First-principles data

the reaction Ru(cymene)(tmm)* → Ru(CH2C(CH)CH2)(cymene)* + H* on Ru(0001) precovered with 3.8 NH per nm² (1.59 nm² cell, cymene: p-cymene, tmm: trimethylenemethane) was studied in rev-vdW-DF2, where its carbon-hydrogen distance in the activated complex (bond being broken) equals 1.57 Å, its TS imaginary mode frequency with a frozen slab (absolute value) equals 855 1/cm, its Bader charge on the adsorbate in the transition state (net) equals -0.22 e and its zero-point energy correction to the forward activation energy equals -0.12 eV.

A Zn atom (neighbours O at 1.94, 1.97 and 2.10 Å; nearest metal Ga at 2.76 Å; 4.22 Å from the defect) at an O vacancy holding one H (charge 0; as H on metal; the missing O was bonded to 3 In; nearest metals In at 2.2 Å, In at 2.3 Å, In at 2.4 Å, Zn at 3.2 Å and In at 3.7 Å) in low-density amorphous InGaZnO4 (4.75 g/cm³) was studied in LAK on r2SCAN geometries (remark: a learned potential made the glass; it may ionize in a larger cell; this form is never the stable one in HSE06), where its s-projected atomic spin population (PAW sphere) equals 0.114 electrons, its p-projected spin density integrated over the atomic PAW sphere equals 0.075 electrons and its net spin of d character in the atom's projector augmented-wave sphere equals -0.010 electrons.

a shorted capacitor of polar (Pca21) Hf0.5Zr0.5O2 (001) between B-ended TiB2(0001) electrodes (8 cation planes thick, ordered alloy, AlB2-type TiB2 strained to fit the film, abrupt single-domain model, polarization counted from cubic fluorite) was studied in HSE06 band edges on the r2SCAN+rVV10 line-up (remark: this method missed its lab check), where its φBp at the interface where P points from the film into the electrode equals 2.40 eV.

A surface Cu atom (bonded to 9 Cu, and to Cl of the adsorbate; level with the adsorbate-free surface's top heavy atom; one of 5 alike) beside the adsorbed product of the step WCl5 → WCl4* + Cl* on adsorbate-free Cu (111) facet (surface coverage 1.14 nm⁻²) was studied in r2SCAN on r2SCAN+rVV10 geometries (remark: may be in another magnetic state; the product may have lower forms), where its Bader effective charge of copper in the ground state equals 0.14 e, its Q_Bader of Cu (final state, incl. core-hole charge) equals 0.64 e and its initial-state Cu 2p3/2 CLS range over like atoms (max − min) equals 0.08 eV.

Within r2SCAN+rVV10, the band of the Hf-O stretch of OH bonded to two Hf (mixed with the bend of OH bonded to two Hf; one mode per cell) at the reacting site after the step O-H* + O-Hf(OH)3* → (O)2Hf(OH)2* + H2O (earlier: HfCl4 binds at O-H and loses Cl as HCl, then H2O replaces the grafted group's Cl with OH, releasing HCl (three times)) on hydroxylated monoclinic HfO2(-111) with terminal and bridging OH densities of 2.3 and 2.3 nm⁻² respectively (1.3 nm² supercell) (remark: not checked against measurements; the product may have lower forms) is found to have a per-cell infrared absorption intensity for light polarized normal to the surface of 36 km/mol.

a freestanding anatase (I41/amd) TiO2 (101) slab with 6 cation layers (2 × 1 lateral supercell, no passivation, La_Ti ×1 and F_O ×1 per 39 Å² cell, dopants in the mid-slab layers) was studied in LDA on r2SCAN+rVV10 geometries (remark: not checked against measurements), where its solution energy (taking up hexagonal La2O3 and HF and giving off rutile TiO2 and H2O) equals 0.854 eV per La and its absolute value of the change in the vacuum potential jump on dopant incorporation equals 0.04 eV.

Within TASK, interstitial H near the nitrided SiO2/4H-SiC(11-20) interface (4.9 Å inside a-SiO2 from interface 2, coordinated by 1 O (q = +1) or 1 Si (q = -1)) (remark: one site in one model; shallow levels aren't counted; its depth differs with its charge) is found to have an equilibrium charge state for EF = E_VBM of 4H-SiC of 1 e and a stable charge q for a Fermi energy at the 4H-SiC conduction-band edge of -1 e.

Within rev-vdW-DF2, the reaction NiCp2* → Ni(Cp)* + (Cp)* on Ni/Si-terminated NiSi(111) precovered with 1.3 (Cp) per nm² (1.54 nm² surface supercell) (remark: this method missed its lab check on clean surfaces' barriers; the saddle is mainly another motion than the bond's breaking; the clean surface's value is doubtful) is found to have a difference in gas-referenced transition-state energy between the covered and clean surfaces (covered − clean) of 0.14 eV.

The etch step *InBr + Br2(g) → *InBr-Br + Br (on 1 As), where Br is shared with In (Br2 splitting its Br-Br bond; once the site has reacted with 1 Br2) on pristine InAs(110) surface (surface unit cell of 1.57 nm²) was studied in RPBE//r2SCAN+rVV10 (remark: not checked against measurements; a barrierless path may exist; a higher saddle may lie on the way; a lower path may exist; the saddle covers only a later part of the step), where its activation energy referenced to the starting configuration of the path equals 0.24 eV and its ETS relative to the separated reactants equals -1.39 eV.

Within hybrid DFT (HSE06), the (H_i–Ti_Hf) defect complex in zircon-type HfSiO4 (most stable geometry for each charge state) (remark: the pair may not be bound; the supercell may bias an open shell's anisotropy; not checked against measurements) is found to have a Fermi level above EV at which the stable charge state changes between 0 and -2, for a hydrostatic volume change of -1.5% of 5.288 eV, a Fermi level above EV at which the stable charge state changes between 0 and -2, for a hydrostatic volume change of +1.5% of 5.236 eV, an ε(0/-2) − E_VBM at -2% biaxial (001) strain of 5.212 eV, an ε(0/-2) − E_VBM at +2% biaxial (001) strain of 5.299 eV, a thermodynamic transition level (0/-2) relative to the valence band maximum, uniaxial stress along [100] giving -1% strain, energetically preferred orientation of 5.251 eV and a thermodynamic transition level (0/-2) relative to the valence band maximum, uniaxial stress along [100] giving +1% strain, energetically preferred orientation of 5.273 eV.

Within optB88-vdW//rev-vdW-DF2, SiHCl2 adsorbed on Si-terminated CoSi2(111) precovered with 3.4 (EtCp) per nm² (1.49 nm² cell) (remark: the same calculation in rev-vdW-DF2 missed its lab check on clean surfaces; the layer has a lower arrangement that the search missed) is found to have a formation energy referenced to gas-phase HCl, SiH4 and H2 of -2.47 eV.

Within DD-r2SCAN, the (N_i–H_i) defect complex in wurtzite GaN [P6_3mc, #186] (N↑ − N↓ equivalent to 1 μB at q = +1 and 0 μB at q = 0) (remark: such values missed their lab check) is found to have a structural relaxation energy of the q = +1 state from the atomic positions of the q = 0 state of 0.99 eV, a dimensionless Huang–Rhys coupling constant S for the defect relaxing in charge state +1 from its charge 0 geometry of 24, an effective phonon energy ħΩ in charge state +1, along the +1/0 configuration coordinate of 37 meV, a structural relaxation energy of the q = 0 state from the atomic positions of the q = +1 state of 0.83 eV, a dimensionless Huang–Rhys coupling constant S for the defect relaxing in charge state 0 from its charge +1 geometry of 20 and an effective phonon energy ħΩ in charge state 0, along the +1/0 configuration coordinate of 37 meV.

Within r2SCAN with semicore states, an O atom (bonded to 1 In and 3 Zn at 1.94 to 2.17 Å) in amorphous In-Zn oxide (In:Zn = 1:5) (defect-free, quenched sample 4) (remark: such values missed their lab check; a learned potential made the glass; the sign means little, as η is near 1) is found to have a ¹⁷O quadrupole coupling C_Q (eQV_zz/h) of 2.58 MHz.

The reaction Ta-O + CH3OH → Ta-OCH3 + H-O of one molecule with one Ta-O bond in amorphous phase of Ta2O5 (scission of a representative 1.84 Å bond, with 6 O around the attacked tantalum and 2 Ta subtending 145° at the leaving oxygen) was studied in r2SCAN+rVV10 (remark: a learned potential made the glass; other bonds change too; the attacked bond doesn't fully break; includes a lasting rearrangement of the glass), where its change in zero-point energy on reaction (from the free molecule and the empty glass) equals 0.12 eV.

Within DFT (r2SCAN), a Zn atom (bonded to 4 O; 3.71 Å from the defect) at an O vacancy (charge 0; the missing O was bonded to 2 In and 1 Ga; nearest metals In at 1.6 Å, Ga at 1.7 Å, In at 2.4 Å, Zn at 3.3 Å and In at 3.6 Å) in a-In–Ga–Zn–O with cation ratio In:Ga:Zn = 5:1:6 (remark: not checked against measurements; a learned potential made the glass; it may ionize in a larger cell; with the core hole its sign may differ) is found to have an initial-state contribution to the Zn 1s binding energy shift from the average over Zn atoms in the defect-free film of -0.21 eV and an initial-state chemical shift of the Zn 1s XPS binding energy from the same atom's defect-free value of -0.04 eV.

the reaction SiH2Cl2* → SiHCl2* + H* on Si-terminated NbSi2(10-12) precovered with 6.5 Br per nm² (1.53 nm² cell) was studied in harmonic transition-state theory on RPBE//rev-vdW-DF2 (remark: the surface itself rearranges; an adsorbed state may be short-lived; the layer rearranges into a higher form than its reference, and a lower one may exist; the reactant is unbound in this method, so this means little), where its log10 of the forward rate constant in s⁻¹ at 200 °C equals -8.5, its log10 of the forward rate constant in s⁻¹ at 300 °C equals -5.0 and its log10 of the forward rate constant in s⁻¹ at 400 °C equals -2.6.

Within ωB97X-D3(BJ), the gas-phase ligand exchange SiH2(CH3)[N(CH3)2] + AlH3 ⟶ SiH3N(CH3)2 + AlH2(CH3) is found to have an internuclear separation of the reacting Si–C bond in the first reactant of 1.87 Å, a first-reactant Mayer bond order for the Si–C bond that undergoes reaction of 1.10, a Si partial charge in the first reactant (Hirshfeld scheme) of 0.36 e, a length of the reacting Al–H bond in the second reactant of 1.59 Å, a Mayer bond order of the second reactant's reacting aluminum–hydrogen bond of 0.95 and an Al Hirshfeld charge (reactant 2) of 0.49 e.

Within DFT (PBEsol), Pd interstitial migration in quartz-type GeO2 (path: the lowest for long-range travel along one line, charge +2) (remark: not checked against measurements) is found to have an activation barrier for hopping of 0.83 eV.

A Zn atom (bonded to 4 O; 3.17 Å from the defect) at an O vacancy with one H 2.9 Å away (charge -1; as H on metal; the missing O was bonded to 4 Zn; the metals nearest to the vacant site are Zn at 1.5 Å, Zn at 1.6 Å, Zn at 1.8 Å, Zn at 2.3 Å and Zn at 3.2 Å) in amorphous InZnO_x (In/Zn = 1/2) was studied in LAK on r2SCAN geometries (remark: such values missed their lab check; a learned potential made the glass; it may ionize in a larger cell; metals trap two of the electrons, and in HSE06 such forms are almost never as stable as charge +1), where its ⁶⁷Zn quadrupolar coupling constant C_Q equals 15.9 MHz.

Within HSE06-D3(BJ)//r2SCAN+rVV10, the reaction SiHCl3(g) → SiCl3* + H* (dissociative adsorption) at two top atoms that face each other across a trough (bare Si and bare Si) on otherwise H-covered Si(110) (1.25 nm² cell) (remark: r2SCAN+rVV10 missed its lab check on barriers) is found to have an Ea from the adsorbed state of 0.26 eV, a TS energy vs. separated reactants of -0.25 eV, a reverse barrier of 2.29 eV and an effective energy barrier (largest climb from any state to any later state on the path) of 0.26 eV.

the protonolysis reaction Sn(CH3)3(OH)(g) + H2O(g) → Sn(CH3)2(OH)2(g) + CH4(g) was studied in transition-state theory with Eckart tunneling on CCSD(T)//ωB97X-D3(BJ) (remark: the same calculation in ωB97M-V missed its lab check on rates; its basis overbinds saddles with such heavy atoms, so the barrier is probably too low), where its log₁₀ of the second-order rate constant (cm³ molecule⁻¹ s⁻¹) in the infinite-pressure limit at 100 °C equals -32.4, its log₁₀ of the second-order rate constant (cm³ molecule⁻¹ s⁻¹) in the infinite-pressure limit at 200 °C equals -28.5, its log₁₀ of the second-order rate constant (cm³ molecule⁻¹ s⁻¹) in the infinite-pressure limit at 300 °C equals -26.0 and its log₁₀ of the second-order rate constant (cm³ molecule⁻¹ s⁻¹) in the infinite-pressure limit at 400 °C equals -24.1.

the 4H polytype of SiC (P6₃mc) with titanium substituted for 2.78% of its carbon atoms (1.3×10²¹ dopants per cm³) (charge-neutral periodic doping, quasicubic site bonded to 4 silicon atoms, cell fixed to the undoped r2SCAN lattice, dopant site symmetry m, no spin-orbit interaction) was studied in TASK on r2SCAN geometries (remark: not checked against measurements), where its calculated second in-gap impurity band from the bottom, centroid E − E_VBM equals 1.40 eV, its calculated bottom of the second-lowest impurity band in the gap above the valence band edge equals 1.28 eV, its calculated top of the second-lowest impurity band in the gap above the valence band edge equals 1.51 eV, its occupation of the second-lowest in-gap impurity band equals 100 %, its Ti projection of the second impurity band up from the bottom of the gap equals 47 % and its fraction on the neighbours of Ti of the second-lowest impurity band in the gap equals 22 %.

Within r2SCAN+rVV10//rev-vdW-DF2, bond scission HCHO* → HCO* + H* on Mo(110) bearing 1.1 coadsorbed toluene per nm² (1.75 nm² surface supercell) (remark: the same calculation in rev-vdW-DF2 missed its lab check on clean surfaces' barriers; the clean surface's cell may differ in width) is found to have a difference in gas-referenced transition-state energy between the covered and clean surfaces (covered − clean) of -0.02 eV.

Within ωB97M-V/SMD//B3LYP-D4, the aqueous cleavage of the Si-N bond of the silicon oxynitride cluster model Si(OSiH3)2(NH2)-NHSiH3 by HF with HCl (1 M pre-complexed etchant, +3 explicit H2O, associative route) (remark: this method missed its lab check; probably overstates the barrier, as another protonated group would leave first; another path, with a much lower barrier, may be taken instead; ωB97M-V's Si-N barriers are far below those from measured etch rates) is found to have a contribution of the gas-phase electronic energy to Δ‡G at T = 25 °C of 64.7 kJ mol⁻¹, an implicit solvation contribution to the free energy barrier at 25 °C of -14.1 kJ mol⁻¹, a zero-point energy contribution to the Gibbs free energy of activation at 25 °C of -11.6 kJ mol⁻¹, a finite-temperature enthalpy correction to the Gibbs free energy barrier (without ZPVE) at 25 °C of 2.5 kJ mol⁻¹ and an entropic contribution (−TΔS‡) to the Gibbs free energy of activation at 25 °C of -7.7 kJ mol⁻¹.

Within hybrid DFT (HSE06), La on W's site in 2H-WSe2 [P63/mmc] (remark: the carriers may be the host's own; not converged with the cell's size; unreliable, as a larger cell changes the relaxation energy greatly; not checked against measurements) is found to have a dFC (electron capture, initial charge state 0) of 0.09 eV.

A surface O atom (bonded to 2 Al, and to Cu of the adsorbate; accepting an H bond from O; 0.1 Å below the adsorbate-free surface's top heavy atom) beside the adsorbed product of the step O-H* + [Cu(iPr-amd)]2 → O-Cu2(iPr-amd)* + HiPr-amd (iPr-amd = N,N'-diisopropylacetamidinato) on (0001)-oriented α-Al2O3 with its surface hydroxylated to 15.3 bridging OH per nm² (surface coverage 0.73 nm⁻²) was studied in HSE06 ΔSCF on r2SCAN+rVV10 geometries (remark: its lab check passed, but had no case like this; the product may have lower forms), where its O 1s binding energy (referenced to the vacuum level of the adsorbate-free surface, calibrated to one measured line) equals 533.30 eV and its oxygen 1s core-electron binding energy shift (ΔCEBE) from the same level in the substrate equals -0.85 eV.

The (S_O–C_O) defect complex in quartz (SiO2) [P3_221, #154] (charge +1, spin 1/2, about C1 symmetry, nucleus: O with 2 Si at 1.60 to 1.62 Å, 2.73 Å from the atom with the most spin) was studied in r2SCAN on HSE06 geometries, where its nuclear quadrupole coupling constant of ¹⁷O equals -4.96 MHz and its net unpaired spin inside the atomic Voronoi polyhedron equals 0.022 electrons.

cyclo[CCCHCHCHCH]_ad → CCHCHCHCHC_ad on the (100) surface of Ir was studied in harmonic transition-state theory on r2SCAN+rVV10//rev-vdW-DF2 (remark: the same calculation in rev-vdW-DF2 missed its lab check on barriers), where its log10 of the forward rate constant in s⁻¹ at 200 °C equals -3.5, its log10 of the forward rate constant in s⁻¹ at 300 °C equals -0.6, its log10 of the forward rate constant in s⁻¹ at 400 °C equals 1.4 and its log10 kb(300 °C) in s⁻¹, backward reaction equals 0.2.

F interstitial migration in V2N [P-31m, #162] was studied in PBEsol on rescaled r2SCAN geometries (remark: not checked against measurements; reaching this path from the most stable site may cost more), where its 3D migration energy barrier Em without zero-point correction equals 1.97 eV and its migration energy Em for three-dimensional diffusion including r2SCAN ZPE equals 2.00 eV.

the second transition state in the aqueous oxidation of the Si-H bond of SiH(OH)2-H by peracetic acid (3 further explicit waters, etchant at 1 mol/L, multistep oxidation; at this point: 2 H transfers) was studied in ωB97M-V/SMD//B3LYP-D4, where its Wiberg bond index (WBI) for the Si-H bond to the departing group equals 0.83, its charge of the central Si in Knizia's intrinsic atomic orbital scheme equals 1.35 e and its charge of the departing H atom in the intrinsic atomic orbital basis equals -0.25 e.

Dissolved Si in HfC [Fm-3m] (rich limits set by the pure elements or spontaneous vacancies, ignoring other compounds) was studied in DFT (r2SCAN) (remark: not checked against measurements), where its equilibrium activation energy for diffusion by the interstitial mechanism, relative to its most stable site (Hf-rich limit) equals 6.15 eV and its equilibrium activation energy for diffusion by the interstitial mechanism, relative to its most stable site (C-rich limit) equals 4.70 eV.

Within r2SCAN on HSE06 geometries, the (H_i–Ga_Hf) defect complex in ZrHfO4 [Pc, #7] (polar orthorhombic phase, Hf and Zr in alternate (001) planes, charge -1, spin 1/2, about C1 symmetry, nucleus: O with 1 H at 1.02 Å, 2 Zr at 2.17 to 2.29 Å and 1 Hf at 2.19 Å, 2.91 Å from the atom with the most spin) (remark: this charge is never the stable one) is found to have a nuclear quadrupole coupling constant of ¹⁷O of -5.33 MHz and a net unpaired spin inside the atomic Voronoi polyhedron of 0.087 electrons.